DFT results

Mg4GeSe6 [Cc] by r2SCAN+rVV10 -> electron effective mass 0.28 m_e
KRhHCl6 [P1] by r2SCAN+rVV10 -> electron effective mass 2.10 m_e
C13H12AgN3S2 [P-1] by r2SCAN+rVV10 -> electron effective mass 3.40 m_e
HgRh(SO4)2 [P-1] by r2SCAN meta-GGA -> electron effective mass 4.30 m_e
BaCoCm2S5 [I4/mcm] by r2SCAN meta-GGA -> electron effective mass 1.00 m_e
C15H10BrNO2 [Cc] by r2SCAN+rVV10 -> electron effective mass 7.60 m_e
C14H14BrFO [P1] by r2SCAN+rVV10 -> electron effective mass 8.00 m_e
RbV2O6H [C2/c] by r2SCAN meta-GGA -> electron effective mass 4.80 m_e
K2Cu3As4O12 [C2/m] by r2SCAN meta-GGA -> electron effective mass 7.00 m_e
RbTl3Ce2S6 [C2/m] by r2SCAN+rVV10 -> electron effective mass 20.00 m_e
PaNI [R-3m] by r2SCAN+rVV10 -> electron effective mass 5.20 m_e
Sn3(P2O7)2 [P21/c] by r2SCAN meta-GGA -> electron effective mass 3.10 m_e